Computed values

crystal, space group, case, method, remark, CBM effective mass [mₑ]
TlK₄CuO₂S, #123, -, MS-B86bl, -, 0.50
magnesium scandium hafnium oxide (MgSc₂HfO₆), #148, -, DFT (r2SCAN), doubtful, 3.00
sodium barium thallium iodide (NaBa₂TlI₆), #146, -, r²SCAN+D4, -, 0.97
strontium lead chloride (SrPbCl₄), #166, 1 + 1 superlattice, DFT (r2SCAN), -, 0.76
K₂CrOCl₅, #8, -, DFT-PBEsol, doubtful, 6.96
Ga5P2As3, C2, -, r²SCAN+D3(BJ)-ATM, -, 0.08
AgGaPH, #156, -, DFT (r2SCAN), -, 0.31
potassium magnesium gold selenide (KMgAuSe₂), #13, -, MS1, -, 0.37